First-principles data

formula  system  theory  remark  result
HF/a-Ta2O5 with 4.7 surface OH groups per nm²  coverage 0.79 × 10¹⁴ cm⁻², molecular state  RPBE-D3//r2SCAN+rVV10  not checked against measurements; one small patch, and a learned potential made the glass; the surface is metastable, as it has a lower form  adsorption energy (negative if bound) -0.80 eV
amorphous In-Ga-Zn oxide (In:Ga:Zn = 1:3:2)  Zn atom (neighbours O at 1.90, 1.94, 2.02, 2.30 and 2.39 Å; nearest metal In at 2.80 Å; 2.41 Å from the defect) at an O vacancy (charge +2; the missing O was bonded to 1 In, 1 Ga and 1 Zn; nearest metals In at 2.4 Å, Zn at 2.4 Å, Ga at 3.2 Å, Ga at 3.3 Å and In at 3.4 Å)  r2SCAN ΔSCF  not checked against measurements; a learned potential made the glass; includes a lasting rearrangement of the glass; without the cell's charged background, about 0.2 eV higher per unit of positive charge  core-level Zn 2p binding-energy shift (relative to its element's mean in the defect-free film) 0.42 eV